Calculated properties

CdZn4O5 (I-4m2), Li on Cd's site, in the growth that favours it most by r2SCAN with HSE06 band edges (remark: further charges may be stable) -> formation energy in the +1 charge state with the Fermi level at the valence band maximum 1.61 eV, formation energy in the 0 charge state with the Fermi level at the valence band maximum 1.43 eV, formation energy in the -1 charge state with the Fermi level at the valence band maximum 1.71 eV